DFT results

| Crystal | Symmetry | Functional | Compression modulus [GPa] |
|---|---|---|---|
| Sn2GeSiO8 | C2/m | rigid-ion Morse (force field) | 253 |
| InGa2Sb3 | I-4m2 | GGA-PBE | 42 |
| Cd3Hg3Zn2Se8 | Cmm2 | r²SCAN | 54 |
| BaSrHf2O6 | P4/mmm | GGA-PBE | 160 |